Calculated properties

| Formula | System | Functional | Remark | Result |
|---|---|---|---|---|
| gaseous CH2FCF3⁺ | doublet, cation of: 1,1,1,2-tetrafluoroethane | ωB97X-D3(BJ) | - | zero-point energy 1.183 eV; lowest harmonic wavenumber 75 cm-1; highest harmonic wavenumber 3217 cm-1 |
| CH2CH2OH(ads) on F-precovered Mo(110) with an F areal density of 10.7 × 10^14 cm⁻² | slab cell with a surface area of 1.12 nm² | rev-vdW-DF2 | the layer has a lower arrangement that the search missed | shortest bond from adsorbate C to surface Mo 2.33 Å; shortest bond from adsorbate O to surface Mo 2.17 Å; longest C-H bond length within the adsorbate 1.11 Å; C-C bond length within the adsorbate 1.52 Å; C-O bond length within the adsorbate 1.47 Å; O-H bond length within the adsorbate 0.99 Å |